DFT results

K$_{3}$BaTcSb$_{3}$F$_{24}$ (Pmm2, no. 25) / HSE06 / computed E$_{gap}$: 3.72 eV
Sr$_{2}$ThSi$_{4}$O$_{12}$ (P4/nbm, no. 125) / an optimally tuned hybrid with spin-orbit coupling / computed E$_{gap}$: 8.03 eV
vanadium(IV) sulfide (P-62c, no. 190) / HSE06 / computed E$_{gap}$: 0.82 eV
Sr$_{3}$In$_{2}$O$_{6}$ (R-3c, no. 167) / HSE06 / computed E$_{gap}$: 3.90 eV
CrSi2-type WAl$_{2}$, no spin / r2SCAN / computed E$_{gap}$: 0.00 eV
Y3AlO6 (Cmc21) / r2SCAN+rVV10 / computed E$_{gap}$: 5.06 eV
cubic yttrium sesquioxide / r2SCAN / computed E$_{gap}$: 4.67 eV; vs expt.: band gap 5.6 eV (cubic)
Ca$_{2}$TiSiO$_{6}$ (P2$_{1}$/c, no. 14) / HSE06 / computed E$_{gap}$: 4.42 eV